Simulation summary

Task: estimate the r²SCAN+D3(BJ) result for Cu incorporated on the Ca sublattice in orthorhombic Ca<sub>2</sub>Ga<sub>2</sub>O<sub>5</sub> (Ima2, No. 46) (on 1 of 8 sublattice sites).
Answer: net μ<sub>spin</sub> per cell 1 μ_B and largest on-site spin moment 0.663 μ_B